DFT results

Q: What does r2SCAN give for the (0001) Mn3Fe2Ge3 surface [P6_3/mcm, #193]?
A: The r²SCAN adsorption energy of O is -0.487 eV.

Task: estimate the r2SCAN result for the (112) surface of Sr2FeIrO6 [P-1].
Answer: surface formation energy 1.25 J m-2

Q: What does r2SCAN+rVV10 give for NaScSnO4 [Pmc2_1, #26]?
A: The magnetic moment is 0.00 μB per atom.

Q: What does r2SCAN+rVV10 give for Ca2BiScO6 [P2_1/c, #14]?
A: The magnetic moment is 0.00 μB per atom.

Q: What does r2SCAN+rVV10 give for the (013) surface of Ga3AlN4 [Pm]?
A: The surface formation energy is 2.31 J m-2.

Q: What does r2SCAN give for ordered HgSe0.2S0.8 [R3m, #160]?
A: The mass density is 7.52 g/cm3, the formation energy ΔE_cp relative to the most competing phases is 30 meV per atom, the cohesive energy E_c is 1.88 eV atom⁻¹ and the electronic DOS g(E_F) is 0.01 per eV per atom.

Task: estimate the r2SCAN+U result for Cr8ZrTi7F48 [I4/mmm].
Answer: volume per atom 15.8 A^3/atom

Task: estimate the r2SCAN+U result for La3WO7 [P21/m].
Answer: enthalpy of formation -3.37 eV atom⁻¹

Q: What does the study of a defect (r2SCAN, against HSE06's band edges, with one trapped carrier's self-interaction removed) give for a Mg interstitial defect in In2WO6 [P2_12_12_1, #19]?
A: The mid-gap defect formation energy in the most favourable chemical-potential limit is -0.42 eV and the formation energy of the interstitial with the Fermi level at midgap, referenced to the pure element is -4.81 eV.

As measured, SiO2 (α-quartz, P3121) has an electronic permittivity of 2.4.
Task: estimate the r2SCAN result for moganite (SiO2) [C2/c].
Answer: clamped-ion permittivity ε_∞ computed with the r2SCAN functional 2.38

Q: What does r2SCAN+rVV10 give for (H3O)UVO6 [P2_1/c, #14]?
A: The incompressibility is 46 GPa.

Q: What does a hydrogen-like model (on r2SCAN's band mass) give for a Na interstitial defect in Ag2HgSiTe4 [I-42m, #121] (remark: a hydrogen-like estimate)?
A: The donor ionization energy is 0.00 eV and the depth of the deepest CTL from the closest band edge is 0.00 eV.

Q: What does r2SCAN give for TiMnAs2 [P-3m1, #164]?
A: The mass density is 6.02 g/cm3, the formation energy ΔE_cp relative to the most competing phases is -25 meV per atom, the cohesive energy E_c is 4.19 eV atom⁻¹ and the electronic DOS g(E_F) is 0.43 per eV per atom.

Q: What does r2SCAN give for Nd3SbSe2 [Immm, #71]?
A: The elastic shear modulus is 37 GPa and the modulus of elasticity in tension is 94 GPa.

Q: What does HSE06+D3 give for CdInSbTe [Pmn2_1, #31]?
A: The enthalpy of formation is -0.28 eV atom⁻¹.

Q: What does r2SCAN+rVV10 give for the (21-30) surface of CaCoOS [P63mc]?
A: The surface formation energy is 1.08 J m-2.

Q: What does r2SCAN give for a neutral Y vacancy in GdYFe2O6 [Pmc21]?
A: The vacancy-induced Δμ_tot is 1 μ_B.

Q: What does r2SCAN+rVV10 give for Ta3Te4Se2 [C2/m, #12]?
A: The elastic shear modulus is 25 GPa and the modulus of elasticity in tension is 62 GPa.

Task: estimate the r2SCAN result for ZrMoC2 [R-3m].
Answer: enthalpy of formation -0.42 eV atom⁻¹

Q: What does r2SCAN give for the (001) BaCu3O4 surface [Cmmm, #65] (remark: may be polar)?
A: The surface formation energy is 0.84 J m-2.

Q: What does r2SCAN give for Sc17VB36 [R-3m, #166]?
A: The enthalpy of formation is -0.90 eV atom⁻¹.

Task: estimate the r2SCAN result for Ba3InIr2O9 [P6_3/mmc, #194].
Answer: mass density 8.30 g/cm3, formation energy ΔE_cp relative to the most competing phases -3 meV per atom, cohesive energy E_c 5.20 eV atom⁻¹ and electronic DOS g(E_F) 0.25 per eV per atom

Q: What does r2SCAN+rVV10 give for the (110) surface of Ni7PtSi8 [P-1] (no spin)?
A: The surface formation energy is 2.14 J m-2.

Q: What does r2SCAN give for the (100) facet of Rh2O3(II)?
A: The VBM depth below vacuum is 4.82 eV.

Q: What does r2SCAN+rVV10 give for La2Si2O7 [C2/m, #12]?
A: The magnetic moment is 0.00 μB per atom.

Q: What does HSE06 give for Ba8La15GaO32 [R-3m, #166] (spin polarization neglected)?
A: The computed VBM–CBM gap is 4.49 eV.

Q: What does HSE06 give for Cd4ZnS5 [I-4]?
A: The volume per atom is 24.3 A^3/atom.

Q: What does HSE06 give for K24Ag7TiF48 [P-1, #2]?
A: The computed VBM–CBM gap is 1.73 eV.

Task: estimate the r2SCAN result for Ti4Zn2O [C2/m, #12].
Answer: elastic shear modulus 81 GPa and modulus of elasticity in tension 203 GPa

Q: What does r2SCAN+rVV10 give for Li4Sr3Si2N6 [C2/m, #12]?
A: The mass density is 3.94 g/cm3, the formation energy ΔE_cp relative to the most competing phases is -22 meV per atom and the cohesive energy E_c is 4.50 eV atom⁻¹.

Q: What does r2SCAN give for Ag5Pb2O6 [P-31m, #162]?
A: The enthalpy of formation is -0.57 eV atom⁻¹.

Task: estimate the r2SCAN result for the (112) CaAg2Bi2 surface [P4/nmm, #129].
Answer: WF 4.14 eV